DFT results

| Formula | Space group | Theory | Site moments (Co) [μB] |
|---|---|---|---|
| monoclinic Pt₅Co | C2/m | DFT-r2SCAN | 2.32 |